{"compound": "Nb3B4", "space_group": "Immm", "system": "Cr substituting for Nb (12-fold site), under -2% of biaxial strain in the (001) plane, 16.7% Cr", "method": "BLYP", "average DOS within approximately ±0.4 eV of the Fermi level [states/eV per atom]": 0.364, "degree of spin polarisation around E_F [%]": 5.81, "total spin moment per cell [μB]": 0.999, "largest on-site spin moment [μB]": 1.027}
{"compound": "Li₂CSe₃", "space_group": "P6₃/mcm", "system": "B atom occupying a C lattice site (BC), 25% B doping", "method": "r2SCAN", "remark": "doubtful", "average DOS within approximately ±0.4 eV of the Fermi level [states/eV per atom]": 0.208}
{"compound": "C15 ZrMo₂", "system": "Y atom occupying a Zr lattice site (YZr), substituted fraction x = 1/8", "method": "SCAN", "average DOS within approximately ±0.4 eV of the Fermi level [states/eV per atom]": 0.628}
{"compound": "RuPdSi₄", "space_group": "R-3m", "system": "As atom occupying a Si lattice site (AsSi) (10-fold site), substituted fraction x = 1/16", "method": "PBE", "average DOS within approximately ±0.4 eV of the Fermi level [states/eV per atom]": 0.343}
{"compound": "bcc tantalum metal", "method": "PBE", "average DOS within approximately ±0.4 eV of the Fermi level [states/eV per atom]": 1.242}
{"compound": "Cd2SSe", "space_group": "P4/mmm", "system": "As substituting for S, 12.5% As", "method": "PBE", "remark": "doubtful", "average DOS within approximately ±0.4 eV of the Fermi level [states/eV per atom]": 0.226}
{"compound": "CuZnO₂", "space_group": "P3m1", "system": "neutral antisite Zn on the Cu sublattice (ZnCu) (site 3 of 3), calculated in a cell of 48 atoms", "method": "PBEsol", "average DOS within approximately ±0.4 eV of the Fermi level [states/eV per atom]": 0.675}
{"compound": "PbCSi6", "space_group": "R3m", "method": "GFN1-xTB (tight binding)", "average DOS within approximately ±0.4 eV of the Fermi level [states/eV per atom]": 0.400}